Computed values

With GGA-PBEsol, we obtain for interstitial Cu in zinc-blende BP [F-43m] (charge +1) a diagonal element of the isotropic on-site force-constant matrix of Cu of 9.4 eV/Å².
With r²SCAN, we obtain for Cu_Ge in diamond-cubic Ge [Fd-3m, no. 227] (in the q = -3 charge state) (remark: sensitive to a small gap between the defect's levels) a diagonal element of the isotropic on-site force-constant matrix of Cu of 9.7 eV/Å².
Calculations on Cu_Ga in zinc blende GaP (in the q = -2 charge state) with r²SCAN yield a diagonal element of the isotropic on-site force-constant matrix of Cu of 6.8 eV/Å².
With HSE, we obtain for Cu_i in 4H-SiC (4H structure, net charge +1) (remark: from a small supercell, whose images affect the defect strongly) a diagonal element of the isotropic on-site force-constant matrix of Cu of 15.7 eV/Å².
With r²SCAN, we obtain for Cu_i in diamond cubic Si (in the q = +1 charge state) (remark: rough, as an atom is too loosely held to be harmonic) a diagonal element of the isotropic on-site force-constant matrix of Cu of 2.6 eV/Å².